r²SCAN run on Ta-site Ti in amorphous Ta2N, mean over sites (remark: not checked against measurements; a learned potential made the glass; sites were chosen for an easy hop of the host's atom) finished: binding energy to a neighbouring Ta vacancy (positive if they attract) = 0.16 eV, barrier to hop into a neighbouring Ta vacancy = 0.74 eV, activation energy of the vacancy hop relative to Ta's own (barrier difference less binding) = -0.10 eV
PBEsol on r²SCAN geometries run on Ta-site Sn in amorphous Ta2N, mean over sites (remark: not checked against measurements; a learned potential made the glass; only 1 site gave a value; sites were chosen for an easy hop of the host's atom) finished: binding energy to a neighbouring Ta vacancy (positive if they attract) = 1.02 eV, barrier to hop into a neighbouring Ta vacancy = 0.30 eV, activation energy of the vacancy hop relative to Ta's own (barrier difference less binding) = -1.30 eV
RPBE on r²SCAN geometries run on Ta-site La in amorphous Ta2N, mean over sites (remark: not checked against measurements; a learned potential made the glass; only 1 site gave a value; sites were chosen for an easy hop of the host's atom) finished: binding energy to a neighbouring Ta vacancy (positive if they attract) = 2.41 eV
PBEsol on r²SCAN geometries run on Ta-site Ag in amorphous Ru50Ta50, mean over sites (remark: not checked against measurements; a learned potential made the glass; only 2 sites gave a value; sites were chosen for an easy hop of the host's atom) finished: binding energy to a neighbouring Ta vacancy (positive if they attract) = 0.06 eV, barrier to hop into a neighbouring Ta vacancy = 0.62 eV
PBEsol on r²SCAN geometries run on Ta-site Cu in amorphous Ru37Ta37N26, mean over sites (remark: not checked against measurements; a learned potential made the glass; some hops don't start from their lowest state; some hops differ from the host atom's; only 2 sites gave a value; sites were chosen for an easy hop of the host's atom) finished: binding energy to a neighbouring Ta vacancy (positive if they attract) = -0.38 eV, activation energy of the vacancy hop relative to Ta's own (barrier difference less binding) = -0.86 eV
r²SCAN run on Ta-site Rh in amorphous Cu50Ta50, mean over sites (remark: not checked against measurements; a learned potential made the glass; only 2 sites gave a value; sites were chosen for an easy hop of the host's atom) finished: binding energy to a neighbouring Ta vacancy (positive if they attract) = -0.33 eV, barrier to hop into a neighbouring Ta vacancy = 0.92 eV
r²SCAN run on Ta-site W in amorphous Ni50Ta50, mean over sites (remark: not checked against measurements; a learned potential made the glass; only 2 sites gave a value; sites were chosen for an easy hop of the host's atom) finished: binding energy to a neighbouring Ta vacancy (positive if they attract) = -0.46 eV, barrier to hop into a neighbouring Ta vacancy = 0.50 eV
PBEsol on r²SCAN geometries run on Hf on Ta's site in amorphous Ru50Ta50, mean over sites (remark: not checked against measurements; a learned potential made the glass; only 2 sites gave a value; sites were chosen for an easy hop of the host's atom) finished: binding energy to a neighbouring Ta vacancy (positive if they attract) = 0.23 eV, barrier to hop into a neighbouring Ta vacancy = 0.52 eV
PBEsol on r²SCAN geometries run on Ta-site Ir in amorphous Ni50Ta50, mean over sites (remark: not checked against measurements; a learned potential made the glass; only 2 sites gave a value; sites were chosen for an easy hop of the host's atom) finished: binding energy to a neighbouring Ta vacancy (positive if they attract) = -0.46 eV, barrier to hop into a neighbouring Ta vacancy = 0.86 eV
RPBE on r²SCAN geometries run on Mo on Ta's site in amorphous Ir45Ta55, mean over sites (remark: not checked against measurements; a learned potential made the glass; only 2 sites gave a value; sites were chosen for an easy hop of the host's atom) finished: binding energy to a neighbouring Ta vacancy (positive if they attract) = -0.47 eV, barrier to hop into a neighbouring Ta vacancy = 0.86 eV
r²SCAN run on Ta-site Al in amorphous Ir45Ta55, mean over sites (remark: not checked against measurements; a learned potential made the glass; only 2 sites gave a value; sites were chosen for an easy hop of the host's atom) finished: binding energy to a neighbouring Ta vacancy (positive if they attract) = -0.29 eV, barrier to hop into a neighbouring Ta vacancy = 0.27 eV
RPBE on r²SCAN geometries run on Ta-site Mo in amorphous Ni50Ta50, mean over sites (remark: not checked against measurements; a learned potential made the glass; only 2 sites gave a value; sites were chosen for an easy hop of the host's atom) finished: binding energy to a neighbouring Ta vacancy (positive if they attract) = -0.43 eV, barrier to hop into a neighbouring Ta vacancy = 0.32 eV
RPBE on r²SCAN geometries run on Ta-site Zr in amorphous Ta36Si14N50, mean over sites (remark: not checked against measurements; a learned potential made the glass; only 1 site gave a value; sites were chosen for an easy hop of the host's atom) finished: binding energy to a neighbouring Ta vacancy (positive if they attract) = 0.44 eV, barrier to hop into a neighbouring Ta vacancy = 0.34 eV, activation energy of the vacancy hop relative to Ta's own (barrier difference less binding) = -1.11 eV
r²SCAN run on Y on Ta's site in amorphous Ta4N5, mean over sites (remark: not checked against measurements; a learned potential made the glass; only 2 sites gave a value; sites were chosen for an easy hop of the host's atom) finished: binding energy to a neighbouring Ta vacancy (positive if they attract) = 0.22 eV, barrier to hop into a neighbouring Ta vacancy = 1.13 eV, activation energy of the vacancy hop relative to Ta's own (barrier difference less binding) = -0.45 eV
RPBE on r²SCAN geometries run on Ta-site Zn in amorphous TaC, mean over sites (remark: not checked against measurements; a learned potential made the glass; some hops differ from the host atom's; only 1 site gave a value; sites were chosen for an easy hop of the host's atom) finished: binding energy to a neighbouring Ta vacancy (positive if they attract) = 0.42 eV
r²SCAN run on Ta-site Ge in amorphous Ta36Si14N50, mean over sites (remark: not checked against measurements; a learned potential made the glass; only 1 site gave a value; sites were chosen for an easy hop of the host's atom) finished: binding energy to a neighbouring Ta vacancy (positive if they attract) = -0.04 eV, barrier to hop into a neighbouring Ta vacancy = 1.05 eV, activation energy of the vacancy hop relative to Ta's own (barrier difference less binding) = 0.08 eV